Computed values

compound	space group	functional	remark	result
Al16Si2B6O37	C2/m	r²SCAN	-	first-order pressure coefficient of the electronic gap 29.0 meV/GPa; theoretical volume deformation potential of the band gap aV -4.79 eV; theoretical direct-gap volume deformation potential aV -4.58 eV; modulus of hydrostatic compression 165 GPa
LaTiNbO6	P-31c	r²SCAN	-	first-order pressure coefficient of the electronic gap 5.6 meV/GPa; theoretical volume deformation potential of the band gap aV -0.79 eV; theoretical direct-gap volume deformation potential aV -1.14 eV; modulus of hydrostatic compression 141 GPa
Cs3NiCl7	P4/mbm	r²SCAN+U+rVV10	-	first-order pressure coefficient of the electronic gap 14.3 meV/GPa; theoretical volume deformation potential of the band gap aV -0.28 eV; theoretical direct-gap volume deformation potential aV -0.46 eV; modulus of hydrostatic compression 19.7 GPa
K2Nd2IrO7	R-3c	r²SCAN	4f levels left out; 4f moments left out	first-order pressure coefficient of the electronic gap -8.1 meV/GPa; theoretical volume deformation potential of the band gap aV 0.68 eV; theoretical direct-gap volume deformation potential aV 0.93 eV; slope of ln(magnetic moment) vs. ln(volume) 0.12; modulus of hydrostatic compression 84.3 GPa
LiZrCoSn	F-43m	r²SCAN	-	first-order pressure coefficient of the electronic gap 12.0 meV/GPa; theoretical volume deformation potential of the band gap aV -1.52 eV; theoretical direct-gap volume deformation potential aV -1.94 eV; modulus of hydrostatic compression 127 GPa
YbCrTeO6	P-31c	r²SCAN+U	-	first-order pressure coefficient of the electronic gap 16.7 meV/GPa; theoretical volume deformation potential of the band gap aV -2.58 eV; theoretical direct-gap volume deformation potential aV -2.52 eV; slope of ln(magnetic moment) vs. ln(volume) -0.10; modulus of hydrostatic compression 154 GPa
HfSnF6	P2/c	r²SCAN+rVV10	-	first-order pressure coefficient of the electronic gap 21.2 meV/GPa; theoretical volume deformation potential of the band gap aV -0.86 eV; theoretical direct-gap volume deformation potential aV -0.86 eV; modulus of hydrostatic compression 40.5 GPa
CaFe2O4-type BaDy2S4	-	r²SCAN+rVV10	4f levels left out	first-order pressure coefficient of the electronic gap -40.6 meV/GPa; theoretical volume deformation potential of the band gap aV 2.69 eV; theoretical direct-gap volume deformation potential aV 2.69 eV; modulus of hydrostatic compression 66.2 GPa
CsAg3Se2	C2/m	r²SCAN+rVV10	-	first-order pressure coefficient of the electronic gap 11.2 meV/GPa; theoretical volume deformation potential of the band gap aV -0.40 eV; theoretical direct-gap volume deformation potential aV -0.63 eV; modulus of hydrostatic compression 35.8 GPa
C10H24N2O4	C2/m	r²SCAN+rVV10	-	first-order pressure coefficient of the electronic gap -31.0 meV/GPa; theoretical volume deformation potential of the band gap aV 0.31 eV; theoretical direct-gap volume deformation potential aV 0.24 eV; modulus of hydrostatic compression 10.1 GPa
AgCuCdGeSe4	I-4	r²SCAN+rVV10	-	first-order pressure coefficient of the electronic gap 43.2 meV/GPa; theoretical volume deformation potential of the band gap aV -2.66 eV; theoretical direct-gap volume deformation potential aV -2.66 eV; modulus of hydrostatic compression 61.7 GPa
BiInSnO6	P42nm	r²SCAN	-	first-order pressure coefficient of the electronic gap 46.6 meV/GPa; theoretical volume deformation potential of the band gap aV -7.95 eV; theoretical direct-gap volume deformation potential aV -7.95 eV; modulus of hydrostatic compression 171 GPa